DFT results

crystal & space group & case & method & remark & result & experiment \\
\hline
rhombohedral SnPbSeTe & R3m, no. 160 & - & PBEsol & - & unit-cell edge length a 4.371 Å; lattice parameter c 21.41 Å; ρ_calc 7.488 g/cm³; average distance from each atom to its closest neighbor 3.041 Å; separation of the closest pair of atoms 2.974 Å & - \\
tetragonal cadmium magnesium zinc telluride Cd2MgZnTe4 & I-4, no. 82 & substitutional copper on the cadmium site (Cu_Cd) (site 2 of 2), 1 in every 8 substituted & PBE & doubtful & M_tot per cell 0.247 μ_B; largest atomic spin magnetic moment 0.063 μ_B & - \\
ZrTiSi2 & P21/m & (010) surface, 3.7 Å film & PBEsol & - & work function 4.1 eV & - \\
tin sulfide SnS2 & - & neutral vacant sulfur site (Va_S) in a sheet, 36 atoms/cell & PBEsol & - & calculated widest DOS gap near the Fermi level E_F 0.661 eV; calculated energy of the lowest unoccupied state relative to the highest occupied state 0.661 eV & - \\
tetragonal lithium gallium telluride LiGaTe2 & P-4m2, no. 115 & - & PBE0@PBE & - & calculated band gap 2.1 eV & LiGaTe2 (chalcopyrite, I-42d): band gap 2.31 eV \\
trigonal intermetallic CoCu(10-10) & P-3m1, no. 164 & 8.6 Å thick layer & PBE & - & work function 4.1 eV & - \\
monoclinic Ni2Pt2GeSi3 & Pm, no. 6 & substitutional palladium on the platinum site (Pd_Pt) (site 1 of 2), doped with 12.5% palladium & PBEsol & - & unit-cell edge length a 5.375 Å; length of lattice vector b 3.475 Å; lattice parameter c 5.845 Å; average distance from the impurity site to the 10 nearest atoms 2.634 Å; relative change in mean atomic volume -0.188 % & - \\
monoclinic ZnCdSSe & Cm, no. 8 & neutral selenium-on-cadmium antisite defect (Se_Cd) (site 1 of 3), 36 atoms/cell & PBE & - & mean outward displacement of first-shell atoms from the defect site 0.048 Å; largest displacement magnitude among host-lattice atoms 0.147 Å & - \\